Computed values

At the HSE06 level, a defect pair of substitutional C on the O site and the O vacancy in ordered Hf0.5Zr0.5O2 in Pc, monoclinic (polar orthorhombic phase, Hf and Zr in alternate (001) planes, charge -1, spin 1/2, on the O site with 1 Hf and 2 Zr at a mean 2.11 Å and the O site with 2 Hf and 2 Zr at a mean 2.19 Å, about C1 symmetry, nucleus: O with 2 Zr at 2.06 to 2.20 Å and 1 Hf at 2.09 Å, 3.73 Å from the atom with the most spin) (remark: this charge is never the stable one) shows a ¹⁷O A-tensor eigenvalue of smallest magnitude of -4.92 MHz, an oxygen-17 hyperfine interaction tensor eigenvalue with the middle absolute value of -5.01 MHz, a largest-magnitude principal value of the ¹⁷O hyperfine tensor of -12.3 MHz and an A_iso^core(¹⁷O) of 1.66 MHz.

At the rev-vdW-DF2 level, SiClCH3 on Si-terminated CoSi2(111) shows a shortest Si-Co distance (adsorbate Si, surface Co) of 2.25 Å, a nearest-neighbour distance from adsorbate Si to surface Si of 2.39 Å, an intra-adsorbate C–H bond length of 1.10 Å, an intra-adsorbate C–Si bond length of 1.88 Å and an intra-adsorbate Si–Cl bond length of 2.10 Å.

At the PBEsol level, P42/nmc-phase ZrO2 whose cation sites are 12.5% Al and whose O sites are 3.12% vacant, the vacancies compensating the dopant (unstressed, disorder represented by a single Zr28Al4O62 quasirandom cell) (remark: the same calculation in r2SCAN+rVV10 missed its lab check; the polar phase is strongly distorted; the tetragonal cell is distorted, and is tetragonal only on average) shows an energy above the polar orthorhombic phase (Pca2_1) of -31.6 meV per formula unit.

At the r2SCAN+rVV10 level, Mo-site Sb in free-standing 2H-MoSe2 single layer (remark: such values missed their lab check) shows a (+/0) donor level above the valence band of 0.05 eV, a (+/0) donor level below the conduction band of 1.52 eV, a vacuum-aligned ε(+1/0) of -5.53 eV, a (0/-) acceptor level above the valence band of 0.82 eV, a (0/-) acceptor level below the conduction band of 0.75 eV and a vacuum-aligned ε(0/-1) of -4.76 eV.

At the LAK on r2SCAN geometries level, an O atom (bonded to 2 In, 1 Ga and 1 Zn; 2.90 Å from the defect) at an O vacancy holding two H (charge 0; as two H on metals; the missing O was bonded to 3 In; nearest metals In at 2.0 Å, In at 2.4 Å, In at 2.5 Å, In at 2.6 Å and In at 3.1 Å) in amorphous In-Ga-Zn oxide (In:Ga:Zn = 5:1:6) (remark: such values missed their lab check; a learned potential made the glass; includes a lasting rearrangement of the glass; the sign means little, as η is near 1) shows a ¹⁷O NMR quadrupolar coupling parameter C_Q of -1.54 MHz.

At the RPBE//rev-vdW-DF2 level, the reaction Ti(CH3CH(CH3)O)2(NH3)* → Ti(CH3CH(CH3)O)2* + NH3* on N/Ti-terminated TiN(100) shows an ETS − EIS, with the adsorbed reactant as initial state of 0.74 eV.

According to r2SCAN+rVV10//rev-vdW-DF2, the dissociation of adsorbed CH3CH2CH2C into adsorbed CH3CH2CHC and H on the Al/Sc-terminated Al3Sc(111) surface (remark: not checked against measurements) has a reaction energy with each species adsorbed separately of -0.32 eV.

At the HSE06 level, substitutional C on the Al site in wurtzite AlN (charge -2, spin 1/2, about Cs symmetry, nucleus: C with 2 N at 1.53 Å and 2 Al at 2.13 Å, part of the defect and with the most spin) (remark: this charge is never the stable one) shows a smallest-magnitude principal component of the carbon-13 HFC tensor of 185 MHz, an A(¹³C) principal value (second largest in magnitude) of 185 MHz, an A(¹³C) principal value (largest in magnitude) of 401 MHz and a core spin-polarisation contribution to the ¹³C Fermi contact term of -79.7 MHz.

According to one-shot HSE06 on r2SCAN+rVV10 orbitals and geometries, an unsupported 6-cation-layer ZrO2 (001) slab cleaved from the antipolar Pbca phase (indexed with a = 10.1 Å, b = 5.3 Å, c = 5.1 Å, coverage of 2 H2O per 53 Å² on each surface) (remark: this method missed its lab check; sensitive to the arrangement of H; the k-mesh can miss a band edge) has an E_vac − E_VBM(bulk) averaged over both surfaces of 7.20 eV.

According to PBEsol, the Rh(111)/Si-terminated 3C-SiC(111) coincidence interface containing Co (solute coverage 1 atom per 0.75 nm², 4:3 coincidence cell, 30° rotation, SiC strained 0.7% and 0.7%) (remark: the same calculation in r2SCAN missed its lab check; an idealized interface, with no sites tried inside the SiC; the conductor would break within itself first; includes a transfer of charge that parted faces wouldn't have) has a Rice-Wang ΔW_sep per solute, solute retained on the cleaved SiC surface (< 0 embrittling) of 0.12 eV.

According to HSE06 on r2SCAN geometries, a Ga atom (with a share of the trapped electrons; neighbours O at 1.84, 1.90 and 2.01 Å; nearest metal Zn at 2.54 Å; 1.53 Å from the defect) at an O vacancy (charge 0; the missing O was bonded to 1 In, 1 Ga and 1 Zn; nearest metals Ga at 1.5 Å, Zn at 1.6 Å, In at 2.1 Å, In at 3.2 Å and In at 3.4 Å) in amorphous phase of In-Ga-Zn-O with 4:2:3 cation stoichiometry (remark: such values missed their lab check; a learned potential made the glass) has a ⁷¹Ga quadrupolar coupling constant C_Q of -26.3 MHz and an EFG asymmetry parameter η of 0.77.

According to ωB97M-V//ωB97X-D3(BJ), the gas-phase dissociative ionization e⁻ + MoCl3(OMe) → MoCl2(OMe) + Cl⁺ + 2 e⁻ (remark: not checked against measurements) has a thermodynamic threshold energy at 0 K of 16.31 eV.